Calculated properties

[GGA-PBEsol] Pb2SnHgTe4 (Cmmm): ΔHf = -0.25 eV per atom
[GGA-PBEsol] PbSn2ZnS4 (P2/m): ΔHf = -0.42 eV per atom
[LAK] HfZr3O8 (P-4m2) (remark: doubtful: it includes the strain energy of another functional's geometry): ΔHf = -3.81 eV per atom
[r2SCAN meta-GGA] Fe7Ni3 (C2/m) (remark: doubtful: it includes the strain energy of another functional's geometry): ΔHf = 0.03 eV per atom
[PET-MAD-S 1.6 (machine-learned potential)] TlSbF6 (R-3): ΔHf = -2.48 eV per atom
[MACE-MPA-0 (machine-learned potential)] Nb4ZrC3 (P63/mmc): ΔHf = -0.49 eV per atom
[r2SCAN meta-GGA] Sn3GeO8 (C222): ΔHf = -1.74 eV per atom
[rev-vdW-DF2] ReMo3S2Se4Te2 (P3m1): ΔHf = -0.52 eV per atom
[DFT-LDA] V5RhSi2 (P-4m2) (remark: doubtful: it includes the strain energy of another functional's geometry): ΔHf = -0.62 eV per atom
[PET-MAD-S 1.6 (machine-learned potential)] GeIn2Te4 (I-4): ΔHf = -0.27 eV per atom
[GGA-PBEsol] VSnS2Se2 (P-3m1) (remark: doubtful: it includes the strain energy of another functional's geometry): ΔHf = -0.53 eV per atom
[HSE06+D3(BJ)] Na2PdBr6 (R-3): ΔHf = -1.12 eV per atom
[HSE06+D3(BJ)] NbW3Se7Te (P3m1) (remark: doubtful: it includes the strain energy of another functional's geometry): ΔHf = -0.62 eV per atom
[RPA@r²SCAN] mercury selenide (P63/mmc) (remark: doubtful: it includes the strain energy of another functional's geometry): ΔHf = -0.09 eV per atom; vs experimental value: HgSe (F-43m): formation enthalpy -10.4 kcal/mol (298 K)
[GGA-PBEsol] PtLi5 (C2/m): ΔHf = -0.23 eV per atom
[rVV10] C12H10Cl2HgN2O4 (P-1): ΔHf = -0.42 eV per atom
[r²SCAN+rVV10] BaCdSbF (P4/nmm) (remark: doubtful: it includes the strain energy of another functional's geometry): ΔHf = -2.05 eV per atom
[rev-vdW-DF2] ZrNbSnS6 (P3m1): ΔHf = -1.10 eV per atom
[SevenNet-l3i5 (machine-learned potential)] LuZrSbO6 (P312): ΔHf = -2.66 eV per atom
[HSE06 hybrid DFT] TaRuN (P4/nmm) (remark: doubtful: it includes the strain energy of another functional's geometry): ΔHf = -0.73 eV per atom
[HSE06 hybrid DFT] Mg2Hg3Zn2Se7 (R3m): ΔHf = -0.76 eV per atom
[SevenNet-l3i5 (machine-learned potential)] Pd2NiSn4 (R-3m): ΔHf = -0.35 eV per atom
[r2SCAN meta-GGA] SiGeO4 (I-4): ΔHf = -2.40 eV per atom
[MACE-MPA-0 (machine-learned potential)] Hf2TiSiO8 (P2/m): ΔHf = -3.24 eV per atom
[r2SCAN meta-GGA] Ba2Ag4InSn3 (P-4m2): ΔHf = -0.41 eV per atom
[SevenNet-l3i5+D3(BJ) (machine-learned potential)] C12Cl8AuN5O3 (C2): ΔHf = -0.01 eV per atom
[r2SCAN meta-GGA] MgHfSi2O7 (C2): ΔHf = -3.32 eV per atom
[GGA-PBEsol] Hf3Sc3Ru4Ir2 (P4/mmm): ΔHf = -0.81 eV per atom
[r²SCAN+rVV10] La2PdCuO6 (R-3) (remark: doubtful: it includes the strain energy of another functional's geometry): ΔHf = -2.33 eV per atom
[optB88-vdW] CuMg5 (P4/mmm) (remark: doubtful: it includes the strain energy of another functional's geometry): ΔHf = -0.03 eV per atom
[MACE-MPA-0 (machine-learned potential)] Hf4WN4 (I4/m): ΔHf = -1.41 eV per atom
[GGA-PBEsol] Ba2SrI6 (P-62m): ΔHf = -1.99 eV per atom